{"compound": "adlayer of Cp on Si/Ti-terminated C54-TiSi2(131) (axes a < b < c)", "system": "1.11 nm² of surface per periodic cell", "method": "r2SCAN+rVV10//rev-vdW-DF2", "remark": "not checked against measurements; a forced packing, past saturation", "mean reaction energy per adsorbate for forming the adlayer from CH₄(g) and H₂(g), at 4.5 nm⁻² [eV]": 6.09, "mean reaction energy per adsorbate for forming the adlayer from CH₄(g) and H₂(g), at 5.4 nm⁻² [eV]": 6.49}
{"compound": "ScSi(010) slab with one Zn atom substituted at the Si site 5.4 Å below its Sc-terminated surface", "system": "axes c < a < b", "method": "rev-vdW-DF2", "remark": "run without spin, though it may be magnetic", "height of Zn relative to the top atomic plane of the clean surface [Å]": -5.36, "off-center displacement of Zn [Å]": 0.03, "nearest-neighbor Zn–Si distance [Å]": 2.44, "nearest-neighbor Zn–Sc distance [Å]": 2.77, "Bader effective charge of Zn [e]": -1.12, "greatest distance moved by a host atom [Å]": 0.04}
{"compound": "low quartz (silicon dioxide)", "system": "defect pair of a F substitutional on O and a P substitutional on Si, charge -1, spin 1/2, about C1 symmetry, nucleus: O with 2 Si at 1.60 to 1.67 Å, 3.69 Å from the atom with the most spin", "method": "r2SCAN on HSE06 geometries", "remark": "this charge is never the stable one", "nuclear quadrupole coupling constant of ¹⁷O [MHz]": -4.59, "spin-up minus spin-down electron count in the atom's Voronoi cell [electrons]": 0.035}
{"compound": "polycrystalline RhAl conductor line in the CsCl structure with a 1 nm nonconducting liner", "system": "trench twice as deep as wide, 295 K, diffuse walls, grain length a third of the conductor's width", "method": "LAK + a Boltzmann-Landauer line model", "remark": "not checked against measurements; some of the line model's inputs missed their lab checks; the grain boundaries' resistance may not be converged", "R/L (w_trench = 12 nm) [Ω/μm]": 6670}
{"compound": "gas-phase dissociation SiMe3(NHMe)⁺ → SiMe2(NHMe) + CH3⁺", "method": "ωB97M-V//ωB97X-D3(BJ)", "remark": "not checked against measurements", "0 K dissociation energy [eV]": 5.67}
{"compound": "gaseous Mo(NtBu)Br", "system": "name: bromo(tert-butylimido)molybdenum", "method": "ωB97X-D3(BJ)", "charge on the Mo atom from Hirshfeld population analysis (HPA) [e]": 0.46, "Hirshfeld charge q(NtBu) [e]": -0.16, "charge on the Br atom from Hirshfeld population analysis (HPA) [e]": -0.30, "spin population (Hirshfeld) of the molybdenum atom": 3.04, "Hirshfeld spin on the t-butylimido ligand": -0.10, "spin population (Hirshfeld) of the bromine atom": 0.07}
{"compound": "orthorhombic Si₂ON₂ (disilicon dinitride oxide)", "space_group": "Cmc2₁", "system": "vanadium substitutional on Si", "method": "hybrid DFT (HSE06)", "shortest V–O bond length, q = +1 [Å]": 1.71, "vanadium displacement from the lattice site in the +1 charge state [Å]": 0.03, "shortest V–O bond length, q = 0 [Å]": 1.75, "vanadium displacement from the lattice site in the 0 charge state [Å]": 0.10, "shortest V–O bond length, q = -1 [Å]": 1.80, "vanadium displacement from the lattice site in the -1 charge state [Å]": 0.18}
{"compound": "gaseous AlMe2Br", "system": "name: bromodimethylaluminium", "method": "binary-encounter-Bethe (BEB) theory on Hartree-Fock orbitals with an ωB97M-V threshold", "remark": "not checked against measurements", "Maxwellian electron-impact ionization rate coefficient at Te = 2 eV [m³/s]": 3.2e-16, "Maxwellian electron-impact ionization rate coefficient at Te = 3 eV [m³/s]": 2.8e-15, "Maxwellian electron-impact ionization rate coefficient at Te = 5 eV [m³/s]": 1.9e-14, "Maxwellian electron-impact ionization rate coefficient at Te = 10 eV [m³/s]": 9.6e-14}
{"compound": "isolated neutral Br–Ba diatomic system", "system": "most stable electronic state found, E = 0 for the dissociated atoms", "method": "scalar-relativistic MP2", "remark": "not checked against measurements; less sure, as one determinant describes the pair poorly", "pair interaction energy at an interatomic distance of 0.7 Å [eV]": 962.7, "pair interaction energy at an interatomic distance of 1.4 Å [eV]": 58.47}
{"compound": "H/Si(111) at 1 ML coverage (one H atop each surface Si)", "system": "band of the wag of CH2 bonded to C and N (3 modes per cell) at the reacting site after the step Si-H* + Hf(NEtMe)4 → Si-Hf(NEtMe)3* + HNEtMe, cell covering 1.2 square nanometres", "method": "DFT-PBEsol", "remark": "not checked against measurements; the product may have lower forms", "IR band intensity per simulation cell (electric field along the surface normal) [km/mol]": 4.0}
{"compound": "vapor-phase conversion of MoO₂Br₂ and SiH₃ into MoO₂Br and SiH₃Br by an abstraction mechanism", "method": "ωB97X-D3(BJ)", "q_Hirshfeld(Mo) in product 1 [e]": 0.83, "length of the newly formed Si–Br bond in the second product [Å]": 2.21, "MBO(Si–Br) for the new bond in the second product": 1.13, "net charge on Si in the second product from Hirshfeld population analysis [e]": 0.31}
{"compound": "gas-phase dissociative ionization e⁻ + MeCN → CN⁺ + CH3 + 2 e⁻", "system": "parent molecule: acetonitrile", "method": "r2SCAN-D4//ωB97X-D3(BJ)", "reaction threshold energy from thermochemistry at 0 K [eV]": 18.99}
{"compound": "cubic Pt₃Ga₇", "space_group": "Im3̄m", "system": "r2SCAN-relaxed structure", "method": "DFT-PBEsol", "ρ₀λ product (constant mean free path approximation) [×10⁻¹⁶ Ω m²]": 17.1}
{"compound": "gaseous NbF4Cl⁺", "system": "doublet, cation of: chlorotetrafluoroniobium", "method": "ωB97X-D3(BJ)", "largest angle subtended at Nb by two F atoms [°]": 117}
{"compound": "isolated neutral Rb–Sr diatomic system", "system": "lowest-energy state found, separate α and β spatial orbitals", "method": "scalar-relativistic MP2", "remark": "unlike r2SCAN's", "twice the total spin projection (2S_z) at 0.4 Å": 3}
{"compound": "aminated (001) facet of monoclinic HfO₂ with bridge sites occupied by NH₂ at 3.8 groups/nm² and OH at 3.8 groups/nm²", "system": "inhibitor layer of aniline (bound by aniline + NH2* → C6H6N* + NH3), cell footprint 1.06 nm²", "method": "ωB97M-V//r2SCAN+rVV10", "remark": "r2SCAN+rVV10 missed its lab check on layers' densities and losses; the slab has a lower form", "reaction energy per added molecule from 0 to 0.9 per nm² [eV]": -0.08, "reaction energy per added molecule from 0.9 to 1.9 per nm² [eV]": -0.20, "reaction energy per added molecule from 1.9 to 2.8 per nm² [eV]": -0.21, "reaction energy per added molecule from 2.8 to 3.8 per nm² [eV]": -0.34}
{"compound": "B-tantalum(V) oxide", "space_group": "C2/c", "system": "Pt substitutional on Ta", "method": "DD-RSH-CAM", "shortest Pt–O bond length, q = 0 [Å]": 1.91, "platinum displacement from the lattice site in the 0 charge state [Å]": 0.18, "shortest Pt–O bond length, q = -1 [Å]": 1.93, "platinum displacement from the lattice site in the -1 charge state [Å]": 0.18, "shortest Pt–O bond length, q = -2 [Å]": 1.96, "platinum displacement from the lattice site in the -2 charge state [Å]": 0.17}
{"compound": "amorphous In-Ga-Zn oxide (In:Ga:Zn = 2:2:1)", "system": "Ga atom (bonded to 4 O; 3.01 Å from the defect) at interstitial H (charge -1; as a hydroxyl; nearest metals Zn at 2.5 Å, In at 2.6 Å, In at 2.6 Å, Zn at 2.9 Å and Ga at 3.0 Å)", "method": "DFT (r2SCAN)", "remark": "such values missed their lab check; a learned potential made the glass; metals trap two of the electrons, and in HSE06 such forms are almost never as stable as charge +1; includes a lasting rearrangement of the glass", "C_Q (e²qQ/h) of ⁷¹Ga [MHz]": 13.3, "ηQ": 0.49}
{"compound": "zinc-blende Si₀.₅Ge₀.₅", "space_group": "F4̄3m", "system": "defect pair of a P substitutional on Ge and a missing Si atom, an ordered alloy, charge -1, spin 1, about C3v symmetry, nucleus: Ge with 3 Si at 2.41 to 2.43 Å, with the most spin, mean of 3 alike", "method": "r2SCAN on HSE06 geometries", "remark": "the ground state is unsure; the isotropic part lacks core polarization", "⁷³Ge isotropic HF parameter a [MHz]": -108, "⁷³Ge axial hyperfine parameter b (defined by A∥ = a + 2b) [MHz]": -6.31}
{"compound": "interstitial H near the interface of amorphous SiO2 on amorphous InGaZnO4 (model 2)", "system": "0.6 Å into the amorphous InGaZnO4 from interface 1, bonded to 1 O at charge +1, bonded to 1 In + 1 Zn at charge -1", "method": "hybrid DFT (HSE06)", "remark": "one site in one model; one charge is only metastable; the glass itself may hold the carrier; includes a wider rearrangement of the stack; this method missed its lab check", "+1/-1 CTL referenced to the VBM of amorphous InGaZnO₄ [eV]": 3.25, "separation between the amorphous InGaZnO₄ conduction-band edge and the +1/-1 trap level, EC − Et [eV]": -0.62, "+1/-1 CTL referenced to the VBM of amorphous SiO₂ [eV]": 4.71, "separation between the amorphous SiO₂ conduction-band edge and the +1/-1 trap level, EC − Et [eV]": 2.76}
{"compound": "uncoated AlN(101̄0) substrate", "system": "ordered monolayer of the thiol C8H18S (R-SH → RS* + H*, R = octyl, H* on a surface anion)", "method": "BEEF-vdW on rev-vdW-DF2 geometries", "remark": "not checked against measurements; a small difference, which magnifies errors", "grafting energy per additional molecule between grafting densities of 2.59 and 3.24 nm⁻² (negative = favourable) [eV]": -3.7, "grafting energy per additional molecule between grafting densities of 3.24 and 4.32 nm⁻² (negative = favourable) [eV]": -3.0}
{"compound": "gas-phase reaction Ir(Me-amd)(CO)2 → Ir(CO)2 + Me-amd", "system": "Me-amd: N,N'-dimethylacetamidinate", "method": "PBE0-D3(BJ)", "remark": "not checked against measurements; spin-orbit coupling is treated only roughly", "reaction enthalpy at 298 K [kJ/mol]": 411.2, "reaction entropy at 298 K and 1 bar [J/(mol K)]": 172}
{"compound": "clean Co(0001)", "system": "ordered monolayer of the thiol C8H18S (R-SH → RS* + ½ H2, R = octyl), Γ = 3.81 molecules nm⁻², 1/cell", "method": "BEEF-vdW on rev-vdW-DF2 geometries", "remark": "not checked against measurements", "energy change per molecule on reaction of the gas with the uncoated surface (negative if energy is released) [eV]": -1.73, "work function of the bare surface [eV]": 5.14}
{"compound": "amorphous HfF4", "system": "ligand transfer F* + Al(CH3)3 → CH3* + AlF(CH3)2, which hands CH3 to a top Hf atom (originally bonded to 6 F), 1.39 nm² cell", "method": "ωB97M-V//r2SCAN+rVV10", "remark": "r2SCAN+rVV10 missed its lab check on barriers; a higher saddle may lie on the way; a lower path may exist; one site of one small amorphous model", "activation energy from the adsorbed state [eV]": -0.01, "ETS relative to the separated reactants [eV]": -1.44, "Ea,rev (from the adsorbed products) [eV]": 0.18, "effective barrier including desorption, defined as the largest rise from any state to a later state [eV]": 1.81}